Simulation summary

Compound & Space group & System & Method & Remark & Result \\
\hline
m-HfO$_2$ & - & Si atom occupying a Hf lattice site, spin magnetic moments of 0 and 1 μB in charge states 0 and -1, respectively, metastable in charge state 0 & DD-r2SCAN & - & ΔQ (0/-1) 6.62 amu^½ Å; maximum atomic displacement between charge states 0 and -1 0.73 Å \\
beta-Si$_3$N$_4$ & - & C interstitial, μ$_{tot}$(q = 0) = 2 μB, μ$_{tot}$(q = -1) = 1 μB & HISS & - & ΔQ (0/-1) 2.88 amu^½ Å; maximum atomic displacement between charge states 0 and -1 0.37 Å \\
GaN & - & Mo atom occupying a Ga lattice site, μ$_{tot}$(q = +3) = 0 μB, μ$_{tot}$(q = +2) = 1 μB & DD-r2SCAN & - & ΔQ (+3/+2) 1.25 amu^½ Å; maximum atomic displacement between charge states +3 and +2 0.07 Å \\
diamond cubic Si & Fd-3m & Au on Si's site, net spin 1 μB at charge 0 and 0 μB at charge -1 & hybrid DFT (HSE06) & the spin is unsure & ΔQ (0/-1) 1.98 amu^½ Å; maximum atomic displacement between charge states 0 and -1 0.10 Å \\